{"compound": "monoclinic InGaZnO4", "space_group": "#10", "system": "Mn substituting for Ga, no cation disorder, net spin moment per supercell 3 μB in charge state +1 and 4 μB in charge state 0", "method": "DD-r2SCAN + one-dimensional multiphonon theory with HSE06 coupling", "remark": "from an extrapolated curve; other routes probably dominate; such values missed their lab check badly, and real capture can be far faster", "hole capture cross section by direct multiphonon emission at 300 K for the defect in charge state 0 [cm²]": 1.5e-17}
{"compound": "beta-Si3N4", "system": "P substituting for N, N site with 3 Si ligands, mean bond length 1.74 Å, net spin moment 0 μB when the charge is 0 and 1 μB when it is -1", "method": "DD-r2SCAN + one-dimensional multiphonon theory with HSE06 coupling", "remark": "one charge is never the lowest (negative U); the carrier changes its orbital on the way; from an extrapolated curve; such values missed their lab check badly, and real capture can be far faster", "σn(T = 300 K) for direct multiphonon capture of an electron at a defect of charge 0 [cm²]": 1.8e-14}
{"compound": "monoclinic HfO2", "system": "interstitial C atom, spin state with total moment 1 μB for defect charge +3 and 0 μB for defect charge +2, metastable form of the defect at charge +2", "method": "HSE06 + one-dimensional multiphonon theory", "remark": "one charge is never the lowest (negative U); the host also self-traps holes; the repulsion is overstated; depends on where the coupling is taken; such values missed their lab check badly, and real capture can be far faster", "hole capture cross section by direct multiphonon emission at 300 K for the defect in charge state +2 [cm²]": 4e-20, "hole capture cross section by direct multiphonon emission at 150 K for the defect in charge state +2 [cm²]": 8.4e-22, "hole capture cross section by direct multiphonon emission at 450 K for the defect in charge state +2 [cm²]": 2.5e-19, "direct multiphonon hole capture coefficient at 300 K for the defect in charge state +2 [cm³/s]": 2.6e-13, "apparent activation energy Eσ for hole capture at charge +2, from the cross-section near 300 K [eV]": 0.13}
{"compound": "4H-SiC", "system": "Cu substituting for Si, Si_h site, net magnetic moment 1 μB when the charge is -2 and 0 μB when it is -3", "method": "r2SCAN + one-dimensional multiphonon theory with HSE06 coupling", "remark": "such values missed their lab check badly, and real capture can be far faster", "σn(T = 300 K) for direct multiphonon capture of an electron at a defect of charge -2 [cm²]": 2.1e-19}
{"compound": "wurtzite AlN", "space_group": "P63mc", "system": "Ca on Al's site, net spin 2 μB at charge +1 and 1 μB at charge 0", "method": "HSE06 + one-dimensional multiphonon theory", "remark": "the carrier changes its orbital on the way; from an extrapolated curve; such values missed their lab check badly, and real capture can be far faster", "hole capture cross section by direct multiphonon emission at 300 K for the defect in charge state 0 [cm²]": 3.3e-15, "hole capture cross section by direct multiphonon emission at 150 K for the defect in charge state 0 [cm²]": 4.9e-15, "hole capture cross section by direct multiphonon emission at 450 K for the defect in charge state 0 [cm²]": 2.5e-15, "direct multiphonon hole capture coefficient at 300 K for the defect in charge state 0 [cm³/s]": 3.1e-08, "apparent activation energy Eσ for hole capture at charge 0, from the cross-section near 300 K [eV]": -0.02}
{"compound": "GaN", "system": "Au substituting for Ga, net magnetization 2 μB (q = 0), 1 μB (q = -1)", "method": "HISS + one-dimensional multiphonon theory with HSE06 coupling", "remark": "from an extrapolated curve; other routes probably dominate; such values missed their lab check badly, and real capture can be far faster", "hole capture cross section by direct multiphonon emission at 300 K for the defect in charge state -1 [cm²]": 1.1e-21}
{"compound": "β-Ga2O3", "system": "oxygen divacancy (V_O–V_O), O sites: CN = 3 to Ga, d_avg = 1.87 Å, and CN = 3 to Ga, d_avg = 1.87 Å, M = 1 μB (q = +1), 0 μB (q = 0), metastable at q = +1", "method": "HSE06 + one-dimensional multiphonon theory", "remark": "one charge is never the lowest (negative U); the carrier changes its orbital on the way; other routes probably dominate; such values missed their lab check badly, and real capture can be far faster", "σn(T = 300 K) for direct multiphonon capture of an electron at a defect of charge +1 [cm²]": 5.3e-15, "σn(T = 150 K) for direct multiphonon capture of an electron at a defect of charge +1 [cm²]": 2.1e-15, "σn(T = 450 K) for direct multiphonon capture of an electron at a defect of charge +1 [cm²]": 1e-14, "electron trapping coefficient at 300 K via direct multiphonon emission, trap charge state +1 prior to capture [cm³/s]": 1.2e-07, "thermal activation energy of σn near 300 K, electron capture at q = +1 [eV]": 0.04}
{"compound": "alpha-quartz SiO2", "space_group": "#154", "system": "Sc substituting for Si, net magnetization 1 μB (q = 0), 0 μB (q = -1)", "method": "DD-r2SCAN + one-dimensional multiphonon theory with HSE06 coupling", "remark": "from an extrapolated curve; other routes probably dominate; near or past the s-wave limit, so it only shows fast capture; such values missed their lab check badly, and real capture can be far faster", "hole capture cross section by direct multiphonon emission at 300 K for the defect in charge state -1 [cm²]": 9.5e-17}
{"compound": "ZnO", "system": "oxygen divacancy (V_O–V_O), net magnetization 1 μB (q = +1), 0 μB (q = 0)", "method": "HISS + one-dimensional multiphonon theory with HSE06 coupling", "remark": "one charge is never the lowest (negative U); the pair isn't bound at some charges; from an extrapolated curve; near or past the s-wave limit, so it only shows fast capture; such values missed their lab check badly, and real capture can be far faster", "σn(T = 300 K) for direct multiphonon capture of an electron at a defect of charge +1 [cm²]": 6.4e-13}
{"compound": "sinoite (Si2N2O)", "system": "N vacancy, net magnetization 0 μB (q = +1), 1 μB (q = 0)", "method": "HISS + one-dimensional multiphonon theory with HSE06 coupling", "remark": "the same atoms are lower as another defect; from an extrapolated curve; other routes probably dominate; depends on where the coupling is taken; such values missed their lab check badly, and real capture can be far faster", "σn(T = 300 K) for direct multiphonon capture of an electron at a defect of charge +1 [cm²]": 2.5e-23}
{"compound": "hexagonal La2O3", "system": "O vacancy, O site with 6 La ligands, mean bond length 2.73 Å, net spin moment 0 μB when the charge is +2 and 1 μB when it is +1, metastable geometry at charge +2", "method": "HISS + one-dimensional multiphonon theory with HSE06 coupling", "remark": "from an extrapolated curve; other routes probably dominate; depends on where the coupling is taken; such values missed their lab check badly, and real capture can be far faster", "σn(T = 300 K) for direct multiphonon capture of an electron at a defect of charge +2 [cm²]": 1.8e-18}
{"compound": "hafnon (HfSiO4)", "system": "Hf vacancy, spin state with total moment 2 μB for defect charge +2 and 1 μB for defect charge +1, metastable form of the defect at charge +1", "method": "DD-r2SCAN + one-dimensional multiphonon theory with HSE06 coupling", "remark": "from an extrapolated curve; such values missed their lab check badly, and real capture can be far faster", "hole capture cross section by direct multiphonon emission at 300 K for the defect in charge state +1 [cm²]": 1.5e-18}
{"compound": "α-Al2O3", "space_group": "#167", "system": "Os substituting for Al, net magnetization 2 μB (q = +3), 3 μB (q = +2)", "method": "HSE06 + one-dimensional multiphonon theory", "remark": "the repulsion is overstated; such values missed their lab check badly, and real capture can be far faster", "hole capture cross section by direct multiphonon emission at 300 K for the defect in charge state +2 [cm²]": 3e-23, "hole capture cross section by direct multiphonon emission at 450 K for the defect in charge state +2 [cm²]": 4.6e-22, "direct multiphonon hole capture coefficient at 300 K for the defect in charge state +2 [cm³/s]": 2.4e-16, "apparent activation energy Eσ for hole capture at charge +2, from the cross-section near 300 K [eV]": 0.18}
{"compound": "zinc-blende GaAs", "space_group": "F-43m", "system": "vacancy of Ga, net spin 1 μB at charge -2 and 0 μB at charge -3", "method": "DD-r2SCAN + one-dimensional multiphonon theory with HSE06 coupling", "remark": "such values missed their lab check badly, and real capture can be far faster", "σn(T = 300 K) for direct multiphonon capture of an electron at a defect of charge -2 [cm²]": 3e-19}
{"compound": "monoclinic ZrO2", "space_group": "P21/c", "system": "Ge on Zr's site, net spin 1 μB at charge +1 and 0 μB at charge 0", "method": "HISS + one-dimensional multiphonon theory with HSE06 coupling", "remark": "the host also self-traps holes; such values missed their lab check badly, and real capture can be far faster", "hole capture cross section by direct multiphonon emission at 300 K for the defect in charge state 0 [cm²]": 5.6e-16}
{"compound": "zinc-blende Si0.5Ge0.5", "system": "Hg substituting for Si, alloy with ordered site occupancy, spin-only moment 1 μ_B at charge state -1, 0 μ_B at charge state -2", "method": "DD-r2SCAN + one-dimensional multiphonon theory with HSE06 coupling", "remark": "other routes probably dominate; such values missed their lab check badly, and real capture can be far faster", "σn(T = 300 K) for direct multiphonon capture of an electron at a defect of charge -1 [cm²]": 3.2e-21}